Calculated properties

formula  space group  theory  remark  ΔE<sub>f</sub> [eV atom⁻¹]
CdZnSeTe  P3m1  LDA  -  -0.4
Pd<sub>3</sub>Ag<sub>3</sub>Sn<sub>2</sub>  R-3m  PBE  -  -0.2
InGa<sub>3</sub>Al<sub>2</sub>As<sub>6</sub>  P3m1  revPBE+D3(BJ)  -  -0.3
Ge2Si3C3Sn2  P3m1  LDA  doubtful: it includes the strain energy of another functional's geometry  0.5
YGa<sub>2</sub>AlO<sub>6</sub>  Cm  SevenNet-0 (machine-learned potential)  -  -2.5
Pd6GeSi2  P-62m  SevenNet-0 (machine-learned potential)  doubtful: it relaxed to a cell whose proportions differ from the given one's by over 8%  -0.6
Hf2TaS3Te3  Cm  rev-vdW-DF2  -  -1.1
CdPbSe<sub>2</sub>  P-6m2  MACE-MPA-0 (machine-learned potential)  doubtful: it includes the strain energy of another functional's geometry  -0.4